Calculated properties

OFR2 gives ordered ZrTe0.75Se1.25 (#8) (remark: doubtful: it includes the strain energy of another functional's geometry) an energy of mixing ΔE_mix (reference states: ZrTe2 and ZrSe2, both in space group P-3m1) of 9.516 meV/atom.